Calculated properties

PW6B95-D3(BJ)//ωB97X-D3(BJ) gives the protonolysis channel of the gas-phase InCl₃ + HN(CH₃)₂ reaction leading to In(N(CH₃)₂)Cl₂ + HCl a reaction enthalpy at 298 K of 89.9 kJ/mol.

r²SCAN ΔSCF on r²SCAN+rVV10 geometries predicts that a Hf atom (in C6H17HfN2O; bonded to O and 2 N, and to 3 O of the surface) of the adsorbed product of the step O-Hf(NEtMe)3* + H2O → O-Hf(NEtMe)2(OH)* + HNEtMe (earlier: Hf(NEtMe)4 binds at O-H and loses NEtMe as HNEtMe) on OH-terminated amorphous InGaZnO₄ (6.9 OH nm⁻²) (coverage 0.86 per nm²) (remark: not checked against measurements; one small patch, and a learned potential made the glass; the surface is metastable, as it has a lower form; the product may have lower forms; less sure for a transition metal in a compound) has a core-level Hf 4f7/2 binding-energy shift (relative to Hf bonded to 4 N in gaseous Hf(NEtMe)4) of 0.29 eV, an initial-state part of the Hf 4f7/2 shift (relative to Hf bonded to 4 N in gaseous Hf(NEtMe)4) of 0.84 eV and a final-state (screening) part of the Hf 4f7/2 shift (relative to Hf bonded to 4 N in gaseous Hf(NEtMe)4) of -0.55 eV.

r²SCAN with HSE06 band edges predicts that a P substitutional on O in monoclinic HfO₂ (on the 4e site with 3 Hf + 1 O neighbours at a mean 2.19 Å) (remark: an unsure finite-size correction; the host's gap may be too narrow; this method missed its lab check) has a transition level above valence band (+7/+5) of 1.76 eV and a transition level below conduction band (+7/+5) of 3.93 eV.

r²SCAN+rVV10 gives the reaction Si-O + H2 → Si-H + H-O of one molecule with one Si-O bond in amorphous-phase ZrSiO₄ (at one 1.59 Å bond picked for a low transition state, with the attacked Si bonded to 4 O, and the leaving O to 1 Si and 1 Zr at an angle of 126° to the bond) (remark: barely checked against measurements; a learned potential made the glass; other bonds change too; probably about 0.2 eV too low, to judge by coupled cluster on molecules; the search is unsure in glasses with a metal; the highest of 2 saddles; the attacked bond doesn't fully break) a transition-state energy (relative to the free gas and the empty glass) of 1.41 eV and an activation barrier (from the molecule's lowest state beside the bond) of 1.34 eV.